Simulation summary

At the rev-vdW-DF2 level, an antiparallel bilayer in AbC AcB stacking made of CdI₂-type ZnBr₂ lying on SnS₂ (site order bottom to top, uppercase = anion, coherently strained layers) (remark: not checked against measurements; sensitive to the choice of valence shells) shows an interlayer distance between facing atomic planes of 3.123 Å.
According to rev-vdW-DF2, a bilayer of BiTeI (I-Bi-Te from the bottom) on BiTeI (Te-Bi-I from the bottom) in AbC AbC stacking (sites lettered from the bottom, anions in capitals) (remark: not checked against measurements; sensitive to the choice of valence shells) has an interlayer distance between facing atomic planes of 3.272 Å.
At the optB86b-vdW level, a bilayer of ZrSSe (Se-Zr-S from the bottom) on SnS2 in AbC AcB stacking (sites lettered from the bottom, anions in capitals, strained to a common lattice) (remark: not checked against measurements; sensitive to the choice of valence shells) shows an interlayer distance between facing atomic planes of 3.045 Å.
At the r²SCAN+rVV10 level, a bilayer van der Waals heterostructure of CdCl₂ on ZrSe₂ with parallel AbC AbC stacking (site order bottom to top, uppercase = anion, coherently strained layers) (remark: not checked against measurements) shows an interlayer distance between facing atomic planes of 3.071 Å, an electrostatic potential jump from the vacuum below to the vacuum above of 64.4 mV, an interlayer shear mode (SM) frequency for rigid layers of 16.1 cm⁻¹, a layer-breathing mode (LBM) frequency for rigid layers of 31.1 cm⁻¹ and a net electron gain of the top layer from the bottom layer of -1.53 ×10¹² cm⁻².
According to optB86b-vdW, a bilayer of HfSSe (S-Hf-Se from the bottom) in AbC AbC stacking (stacking notation starts at the bottom, capitals mark anions) (remark: not checked against measurements; sensitive to the choice of valence shells) has an interlayer distance between facing atomic planes of 2.997 Å.
According to DFT-LDA, a vdW heterojunction of 1L MgCl₂ on 1L GaS with antiparallel AbbA-BaC stacking order (site order bottom to top, uppercase = anion, coherently strained layers) (remark: not checked against measurements) has an interlayer distance between facing atomic planes of 3.045 Å, an electrostatic potential jump from the vacuum below to the vacuum above of 103.9 mV, an interlayer shear mode (SM) frequency for rigid layers of 18.0 cm⁻¹ and a layer-breathing mode (LBM) frequency for rigid layers of 37.3 cm⁻¹.